At the r²SCAN level, a NaCl-type rhodium monohydride(111) slab (outermost layer half a layer of H, subsurface Rh) shows a m_loc of the uppermost Rh sites of 0.47 Bohr magnetons.
According to r2SCAN+rVV10 with HSE06 band edges, interstitial Zr in ZrS2 (R-3m) (in the growth that favours it most) (remark: further charges may be stable; Its formation energy is below zero at every Fermi level, so either the crystal takes up this defect in bulk, or a competing phase that would limit it isn't listed) has a formation energy with the Fermi level at midgap of -3.62 eV.